Relaxed structures from a DFT study of the C vacancy at the 90° Shockley partial in C (Fd-3m)

They can include metastable forms and reference structures, such as a clean host or a free molecule. Learned potentials proposed many of the starting structures, and made any amorphous part.

The defect in the dipole's cell (C575, charge +1, net moment 1 μB), relaxed in r2SCAN:
575
Lattice="12.3639 -12.4029 0.0097 13.8274 12.4029 -0.0127 0 0 10.0687" pbc="T T T"
C 12.915 -10.568 0.024
C 14.33 -10.038 0.022
C 9.904 -8.521 0.02
C 14.273 -8.494 0.015
C 11.358 -7.992 0.017
C 15.697 -7.964 0.008
C 6.919 -6.461 0.015
C 11.337 -6.439 0.012
C 15.684 -6.439 0.004
C 8.393 -5.925 0.007
C 12.798 -5.925 0.009
C 12.82 -4.379 0.006
C 14.288 -3.873 0.002
C 5.399 -3.848 0.006
C 9.898 -3.841 0.006
C 22.794 -2.389 0.019
C 9.962 -2.287 0.007
C 20.014 -2.075 0.03
C 2.353 -1.814 0.022
C 11.483 -1.788 0.004
C 24.034 -0.287 0.021
C 2.188 -0.247 0.04
C 11.637 -0.243 0.014
C 22.516 0.215 0.028
C 0.695 0.266 0.027
C 4.978 0.316 0.049
C 13.128 0.261 -0.001
C 13.264 1.806 0.002
C 22.342 1.776 0.027
C 4.831 1.891 0.008
C 9 1.929 0.016
C 19.278 2.2 0.038
C 14.756 2.312 -0.002
C 23.795 2.33 0.016
C 10.434 2.377 0.004
C 19.279 3.802 0.015
C 10.488 3.903 0.002
C 14.823 3.857 0
C 11.935 4.397 0.001
C 16.308 4.361 0.001
C 20.758 4.351 0.011
C 11.953 5.93 0.003
C 16.32 5.92 0.002
C 9.076 6.437 0.007
C 13.398 6.442 0.002
C 17.79 6.441 0.005
C 9.066 7.953 0.016
C 13.377 7.985 0.004
C 17.766 8.009 0.001
C 10.485 8.48 0.007
C 14.816 8.507 0.003
C 14.748 10.053 0.006
C 11.83 10.554 0.009
C 8.779 0.447 0.172
C 7.274 0.457 0.843
C 6.947 1.943 1.138
C 17.839 -6.441 1.25
C 7.662 -3.812 1.236
C 16.517 -2.358 1.25
C 7.674 -2.232 1.204
C 9.266 -1.739 1.249
C 18.225 -0.36 1.194
C 13.813 -0.264 1.25
C 15.321 0.239 1.23
C 15.466 1.781 1.247
C 16.999 2.269 1.248
C 8.328 2.474 1.246
C 5.48 4.456 1.229
C 10.74 -10.582 1.282
C 12.169 -10.049 1.281
C 12.104 -8.503 1.275
C 16.422 -8.471 1.261
C 9.149 -8.018 1.278
C 13.541 -7.981 1.272
C 9.13 -6.445 1.27
C 13.523 -6.439 1.267
C 19.283 -5.959 1.259
C 6.179 -5.938 1.272
C 10.603 -5.922 1.27
C 14.97 -5.926 1.263
C 19.285 -4.455 1.265
C 10.619 -4.363 1.267
C 14.994 -4.391 1.26
C 6.169 -4.346 1.262
C 20.707 -3.951 1.291
C 12.106 -3.858 1.265
C 16.447 -3.896 1.256
C 20.677 -2.395 1.317
C 3.125 -2.321 1.28
C 12.177 -2.312 1.264
C 17.979 -1.895 1.252
C 22.07 -1.882 1.287
C 4.586 -1.761 1.286
C 13.671 -1.807 1.257
C 21.89 -0.377 1.279
C 4.432 -0.2 1.347
C 9.52 -0.189 1.31
C 2.885 0.292 1.31
C 10.98 0.283 1.28
C 24.722 0.252 1.269
C 19.986 1.682 1.334
C 11.107 1.832 1.266
C 2.708 1.855 1.273
C 21.542 2.247 1.288
C 12.573 2.33 1.261
C 4.097 2.402 1.261
C 17.042 3.83 1.256
C 21.499 3.831 1.273
C 12.64 3.873 1.26
C 8.347 3.96 1.255
C 18.536 4.331 1.272
C 9.785 4.427 1.259
C 14.107 4.379 1.258
C 9.797 5.94 1.263
C 14.125 5.926 1.26
C 18.536 5.921 1.264
C 11.233 6.446 1.261
C 15.586 6.441 1.26
C 11.215 7.976 1.264
C 15.562 7.995 1.261
C 12.64 8.498 1.262
C 17.017 8.527 1.261
C 12.576 10.039 1.263
C 13.991 10.57 1.263
C 13.843 12.139 1.264
C 19.794 0.147 1.559
C 7.371 -0.159 2.317
C 17.476 0.181 2.443
C 6.205 2.468 2.434
C 12.92 -10.567 2.539
C 14.333 -10.035 2.539
C 9.908 -8.519 2.536
C 14.274 -8.494 2.531
C 11.36 -7.99 2.533
C 15.699 -7.969 2.524
C 6.919 -6.46 2.532
C 11.339 -6.438 2.529
C 15.686 -6.443 2.521
C 8.392 -5.92 2.525
C 12.799 -5.924 2.526
C 17.123 -5.94 2.514
C 12.821 -4.379 2.522
C 17.138 -4.429 2.516
C 8.396 -4.337 2.513
C 18.577 -3.963 2.521
C 14.289 -3.872 2.518
C 5.431 -3.818 2.526
C 9.893 -3.834 2.526
C 18.6 -2.478 2.528
C 22.806 -2.392 2.538
C 9.946 -2.276 2.529
C 14.362 -2.33 2.512
C 5.387 -2.22 2.518
C 2.346 -1.816 2.534
C 11.477 -1.784 2.528
C 15.833 -1.834 2.504
C 7.021 -1.698 2.452
C 15.984 -0.289 2.479
C 24.054 -0.285 2.518
C 2.183 -0.246 2.545
C 11.63 -0.242 2.541
C 22.531 0.222 2.51
C 0.703 0.266 2.532
C 13.131 0.262 2.522
C 17.692 1.73 2.519
C 13.266 1.806 2.517
C 22.351 1.781 2.529
C 4.806 1.941 2.527
C 8.969 1.878 2.514
C 14.76 2.311 2.51
C 23.801 2.333 2.527
C 10.42 2.354 2.521
C 19.274 3.81 2.548
C 10.479 3.893 2.518
C 14.825 3.858 2.514
C 6.201 3.964 2.47
C 11.931 4.391 2.517
C 16.31 4.362 2.514
C 20.759 4.354 2.531
C 7.632 4.453 2.505
C 11.951 5.927 2.518
C 16.323 5.924 2.516
C 7.637 5.954 2.514
C 9.076 6.444 2.52
C 13.397 6.44 2.518
C 17.797 6.448 2.52
C 9.07 7.959 2.534
C 13.377 7.983 2.519
C 17.777 8.026 2.517
C 10.49 8.48 2.523
C 14.814 8.505 2.519
C 14.746 10.052 2.52
C 11.839 10.554 2.52
C 19.972 -1.939 2.64
C 8.826 0.318 2.552
C 19.275 2.219 2.576
C 5.026 0.444 2.7
C 19.685 -0.446 2.98
C 6.519 0.452 3.377
C 18.165 -0.444 3.609
C 6.849 1.931 3.67
C 5.483 4.453 3.749
C 10.742 -10.584 3.799
C 12.17 -10.05 3.798
C 12.104 -8.503 3.793
C 16.421 -8.466 3.788
C 9.159 -8.003 3.795
C 13.541 -7.982 3.79
C 9.136 -6.439 3.786
C 13.523 -6.441 3.785
C 17.843 -6.441 3.77
C 19.285 -5.951 3.782
C 6.178 -5.938 3.788
C 10.606 -5.919 3.786
C 14.968 -5.928 3.78
C 10.622 -4.362 3.783
C 14.99 -4.396 3.777
C 19.292 -4.449 3.788
C 6.168 -4.349 3.782
C 20.724 -3.956 3.811
C 12.107 -3.858 3.781
C 16.438 -3.904 3.773
C 7.657 -3.813 3.771
C 20.718 -2.452 3.843
C 16.496 -2.378 3.769
C 3.115 -2.33 3.786
C 12.18 -2.313 3.779
C 7.666 -2.229 3.753
C 17.929 -1.929 3.756
C 22.092 -1.89 3.795
C 4.554 -1.762 3.783
C 13.673 -1.806 3.772
C 9.228 -1.739 3.808
C 13.816 -0.262 3.77
C 21.966 -0.312 3.782
C 4.283 -0.193 3.845
C 15.312 0.243 3.751
C 2.835 0.287 3.813
C 10.932 0.29 3.814
C 24.74 0.251 3.78
C 11.098 1.833 3.784
C 15.456 1.786 3.767
C 2.704 1.858 3.791
C 12.572 2.328 3.776
C 16.976 2.282 3.764
C 21.59 2.301 3.807
C 4.097 2.417 3.788
C 8.293 2.393 3.756
C 17.033 3.838 3.773
C 8.33 3.923 3.763
C 12.639 3.872 3.775
C 21.526 3.855 3.791
C 18.528 4.346 3.788
C 9.776 4.409 3.773
C 14.106 4.378 3.774
C 9.792 5.931 3.777
C 14.125 5.924 3.775
C 18.532 5.926 3.781
C 11.233 6.437 3.776
C 15.585 6.439 3.776
C 11.219 7.964 3.777
C 15.561 7.992 3.776
C 12.644 8.494 3.777
C 17.013 8.523 3.776
C 12.584 10.037 3.778
C 13.999 10.569 3.779
C 13.858 12.139 3.777
C 9.374 -0.194 3.855
C 20.14 1.726 3.865
C 20.521 0.176 4.017
C 6.427 -0.179 4.832
C 17.545 0.194 4.943
C 14.274 -8.493 5.049
C 15.699 -7.962 5.043
C 6.918 -6.46 5.05
C 11.339 -6.438 5.046
C 15.687 -6.436 5.039
C 8.393 -5.924 5.042
C 12.798 -5.924 5.044
C 17.128 -5.932 5.031
C 12.82 -4.378 5.04
C 17.146 -4.413 5.033
C 8.4 -4.346 5.03
C 14.286 -3.872 5.035
C 18.592 -3.93 5.042
C 5.399 -3.847 5.041
C 9.898 -3.84 5.04
C 18.63 -2.401 5.047
C 22.823 -2.42 5.044
C 5.339 -2.292 5.031
C 9.963 -2.286 5.041
C 14.358 -2.329 5.031
C 11.483 -1.788 5.037
C 15.829 -1.834 5.02
C 6.795 -1.724 4.964
C 15.998 -0.29 4.989
C 24.086 -0.286 5.04
C 11.637 -0.243 5.046
C 22.642 0.195 5.016
C 13.128 0.262 5.029
C 17.7 1.74 5.001
C 13.263 1.806 5.033
C 4.831 1.891 5.043
C 9.001 1.929 5.049
C 14.753 2.313 5.027
C 6.206 2.448 4.967
C 10.435 2.377 5.037
C 19.267 3.817 5.048
C 10.488 3.903 5.035
C 14.821 3.858 5.032
C 6.197 3.953 4.998
C 7.631 4.441 5.019
C 11.935 4.396 5.034
C 16.305 4.363 5.032
C 20.755 4.355 5.044
C 7.638 5.944 5.026
C 11.954 5.929 5.036
C 16.319 5.921 5.035
C 9.079 6.434 5.039
C 13.399 6.441 5.035
C 17.788 6.442 5.038
C 13.379 7.983 5.037
C 17.765 8.009 5.035
C 10.499 8.463 5.035
C 14.817 8.506 5.037
C 14.75 10.053 5.04
C 11.851 10.544 5.038
C 12.919 -10.568 5.06
C 14.332 -10.037 5.057
C 9.91 -8.519 5.055
C 11.361 -7.99 5.052
C 20.072 -1.94 5.135
C 2.354 -1.814 5.057
C 2.19 -0.247 5.077
C 0.701 0.266 5.064
C 4.977 0.316 5.084
C 22.371 1.767 5.058
C 19.257 2.234 5.061
C 23.808 2.334 5.053
C 9.075 7.942 5.05
C 8.779 0.447 5.206
C 20.4 -0.459 5.43
C 7.274 0.457 5.877
C 7.674 -2.232 6.239
C 21.892 -0.447 6.154
C 18.084 -0.323 6.239
C 6.947 1.942 6.172
C 10.745 -10.585 6.318
C 12.171 -10.051 6.317
C 12.104 -8.504 6.311
C 16.422 -8.472 6.295
C 9.145 -8.024 6.311
C 13.541 -7.982 6.307
C 9.127 -6.448 6.304
C 13.523 -6.44 6.302
C 17.84 -6.443 6.284
C 19.283 -5.962 6.292
C 6.178 -5.937 6.307
C 10.602 -5.924 6.305
C 14.969 -5.926 6.297
C 19.289 -4.463 6.299
C 10.618 -4.364 6.301
C 14.991 -4.392 6.293
C 6.168 -4.346 6.297
C 20.72 -3.977 6.334
C 12.104 -3.859 6.3
C 16.441 -3.897 6.289
C 7.661 -3.812 6.27
C 16.502 -2.359 6.282
C 3.124 -2.321 6.315
C 12.175 -2.312 6.298
C 17.948 -1.885 6.282
C 22.112 -1.945 6.303
C 4.585 -1.761 6.322
C 13.666 -1.807 6.29
C 9.267 -1.739 6.283
C 13.805 -0.262 6.284
C 9.52 -0.189 6.344
C 15.303 0.242 6.264
C 24.727 0.248 6.306
C 2.884 0.292 6.346
C 10.981 0.284 6.314
C 11.108 1.833 6.3
C 15.454 1.785 6.281
C 2.708 1.854 6.309
C 21.533 2.222 6.312
C 12.573 2.33 6.296
C 16.979 2.278 6.28
C 4.097 2.401 6.296
C 8.329 2.473 6.28
C 17.033 3.836 6.29
C 21.49 3.821 6.302
C 12.64 3.873 6.294
C 8.348 3.958 6.288
C 18.527 4.341 6.305
C 9.787 4.424 6.293
C 14.106 4.379 6.293
C 5.48 4.455 6.262
C 9.8 5.934 6.297
C 14.125 5.925 6.295
C 18.532 5.925 6.299
C 11.236 6.441 6.297
C 15.585 6.44 6.295
C 11.221 7.968 6.298
C 15.562 7.994 6.296
C 12.644 8.494 6.298
C 17.017 8.527 6.296
C 12.583 10.035 6.298
C 13.995 10.568 6.301
C 13.845 12.137 6.307
C 20.717 -2.485 6.365
C 4.432 -0.2 6.383
C 19.527 0.155 6.436
C 19.896 1.696 6.356
C 7.372 -0.159 7.352
C 17.12 -5.943 7.546
C 17.134 -4.433 7.547
C 8.395 -4.338 7.548
C 18.571 -3.97 7.546
C 18.59 -2.484 7.545
C 14.355 -2.331 7.548
C 15.819 -1.835 7.539
C 7.021 -1.698 7.487
C 15.951 -0.286 7.528
C 24.019 -0.297 7.549
C 17.411 0.191 7.489
C 22.467 0.204 7.509
C 8.969 1.878 7.549
C 14.757 2.311 7.549
C 6.205 2.467 7.469
C 6.201 3.962 7.504
C 7.632 4.449 7.539
C 7.638 5.948 7.547
C 12.917 -10.569 7.576
C 14.331 -10.036 7.575
C 9.901 -8.527 7.568
C 14.273 -8.495 7.566
C 11.356 -7.995 7.567
C 15.697 -7.971 7.559
C 6.916 -6.463 7.565
C 11.336 -6.441 7.563
C 15.684 -6.445 7.555
C 8.39 -5.923 7.558
C 12.797 -5.926 7.56
C 12.819 -4.38 7.557
C 14.284 -3.874 7.552
C 5.431 -3.818 7.561
C 9.892 -3.835 7.56
C 22.812 -2.402 7.572
C 9.946 -2.276 7.564
C 5.387 -2.22 7.553
C 19.976 -1.964 7.633
C 2.345 -1.817 7.571
C 11.476 -1.784 7.563
C 2.18 -0.247 7.583
C 11.63 -0.242 7.578
C 0.696 0.265 7.572
C 8.826 0.318 7.586
C 13.13 0.262 7.56
C 17.661 1.74 7.559
C 13.265 1.806 7.554
C 22.334 1.763 7.55
C 4.806 1.94 7.561
C 19.234 2.233 7.598
C 23.793 2.322 7.556
C 10.42 2.354 7.556
C 19.261 3.813 7.582
C 10.48 3.891 7.553
C 14.823 3.858 7.551
C 20.752 4.347 7.563
C 11.932 4.39 7.554
C 16.308 4.363 7.552
C 11.951 5.926 7.555
C 16.322 5.924 7.553
C 9.081 6.431 7.559
C 13.397 6.44 7.555
C 17.796 6.448 7.556
C 9.076 7.935 7.567
C 13.376 7.983 7.556
C 17.776 8.026 7.553
C 10.493 8.47 7.563
C 14.814 8.504 7.556
C 14.744 10.051 7.557
C 11.838 10.549 7.558
C 5.026 0.443 7.735
C 19.664 -0.484 7.864
C 6.52 0.452 8.411
C 18.144 -0.45 8.628
C 6.849 1.931 8.704
C 10.725 -10.588 8.832
C 12.162 -10.055 8.832
C 12.099 -8.507 8.827
C 16.42 -8.468 8.822
C 9.154 -8.011 8.827
C 13.538 -7.985 8.824
C 9.133 -6.443 8.819
C 13.52 -6.443 8.819
C 17.84 -6.445 8.802
C 19.282 -5.961 8.812
C 6.178 -5.94 8.823
C 10.604 -5.922 8.82
C 14.966 -5.931 8.814
C 19.285 -4.459 8.815
C 10.621 -4.364 8.817
C 14.987 -4.399 8.811
C 6.168 -4.35 8.816
C 20.719 -3.98 8.833
C 12.106 -3.859 8.816
C 16.434 -3.908 8.804
C 7.657 -3.814 8.806
C 16.489 -2.381 8.798
C 3.114 -2.33 8.821
C 12.179 -2.314 8.816
C 7.666 -2.229 8.787
C 17.924 -1.935 8.774
C 22.066 -1.891 8.829
C 4.554 -1.763 8.817
C 13.672 -1.807 8.81
C 9.228 -1.739 8.843
C 13.814 -0.262 8.814
C 21.869 -0.334 8.848
C 15.309 0.241 8.8
C 20.477 0.203 8.766
C 24.693 0.249 8.819
C 2.835 0.286 8.848
C 10.932 0.29 8.85
C 11.098 1.832 8.82
C 15.456 1.785 8.81
C 2.703 1.857 8.825
C 12.572 2.328 8.813
C 16.976 2.281 8.809
C 21.58 2.288 8.832
C 4.097 2.416 8.822
C 8.293 2.393 8.791
C 17.033 3.837 8.813
C 21.515 3.847 8.821
C 8.33 3.922 8.798
C 12.639 3.872 8.812
C 18.528 4.342 8.827
C 5.482 4.45 8.783
C 9.776 4.407 8.811
C 14.106 4.378 8.811
C 9.792 5.928 8.815
C 14.125 5.924 8.812
C 18.532 5.924 8.818
C 11.231 6.438 8.815
C 15.585 6.438 8.812
C 11.215 7.969 8.818
C 15.56 7.992 8.812
C 12.64 8.496 8.816
C 17.013 8.522 8.811
C 12.576 10.04 8.818
C 13.992 10.569 8.817
C 13.839 12.136 8.817
C 20.697 -2.459 8.857
C 4.283 -0.193 8.879
C 9.374 -0.194 8.89
C 20.117 1.695 8.859
C 6.427 -0.178 9.866
C 6.795 -1.724 9.998
C 16.02 -0.298 10.034
C 17.616 0.182 9.986
C 17.727 1.727 10.043
C 6.206 2.448 10.001
C 6.197 3.954 10.033
C 17.124 -5.939 10.064
C 17.138 -4.421 10.065
C 8.4 -4.347 10.064
C 18.578 -3.96 10.068
C 18.614 -2.424 10.062
C 5.34 -2.292 10.065
C 14.362 -2.33 10.067
C 15.839 -1.835 10.058
C 7.631 4.442 10.054
C 7.636 5.946 10.061
